DFT results

Within DFT-PBEsol, a mercury-for-gallium substitution (site 2 of 2) in CdGa<sub>4</sub>O<sub>7</sub> (C2/c) (1 in 8) is found to have a total spin moment m<sub>s</sub> of the cell of 1 μ_B and a largest single-site spin moment (m<sub>max</sub>) of 0.325 μ_B.

Within DFT-r2SCAN, a hydrogen-for-oxygen substitution (site 3 of 4) in La<sub>3</sub>AlO<sub>6</sub> (Cmc2<sub>1</sub>) (1 in 24) is found to have a total spin moment m<sub>s</sub> of the cell of 1 μ_B and a largest single-site spin moment (m<sub>max</sub>) of 0.054 μ_B.

Within DFT-HSE06, a germanium-for-oxygen substitution (next to 2 Cu and 1 Mo) in cupric molybdate-III (1 in 16) (remark: not the ground state) is found to have a total spin moment m<sub>s</sub> of the cell of 0.000 μ_B and a largest single-site spin moment (m<sub>max</sub>) of 0.002 μ_B.

Within DFT-r2SCAN, a neutral oxygen monovacancy (site 1 of 4) in mercury tetraborate (Pmn2<sub>1</sub>) (48-atom cell) (remark: doubtful) is found to have a total spin moment m<sub>s</sub> of the cell of 0.376 μ_B and a largest single-site spin moment (m<sub>max</sub>) of 0.397 μ_B.

Within DFT-r2SCAN, a strontium-for-potassium substitution in K<sub>4</sub>AuCuAs<sub>2</sub> (C2/m) (1 in 16) (remark: doubtful) is found to have a total spin moment m<sub>s</sub> of the cell of 0.250 μ_B and a largest single-site spin moment (m<sub>max</sub>) of 0.017 μ_B.

An arsenic-for-selenium substitution (site 2 of 2) in Zn<sub>4</sub>SSe<sub>3</sub> (P-4m2) (1 in 12) was studied in DFT-r2SCAN (remark: doubtful), where its total spin moment m<sub>s</sub> of the cell equals 0.333 μ_B and its largest single-site spin moment (m<sub>max</sub>) equals 0.100 μ_B.

Within optPBE-vdW, neutral gold on the bismuth site in K<sub>5</sub>AuBi<sub>2</sub> (R-3m) (32-atom cell) (remark: doubtful: the moment doesn't fit the electron count, so bands are partly filled on this k-mesh) is found to have a total spin moment m<sub>s</sub> of the cell of 1.633 μ_B and a largest single-site spin moment (m<sub>max</sub>) of 0.101 μ_B.

Within r²SCAN+rVV10, an antimony-for-sulfur substitution (next to 1 Li) in Li<sub>2</sub>ThTl<sub>2</sub>S<sub>4</sub> (C2/m) (1 in 16) is found to have a total spin moment m<sub>s</sub> of the cell of 1 μ_B and a largest single-site spin moment (m<sub>max</sub>) of 0.370 μ_B.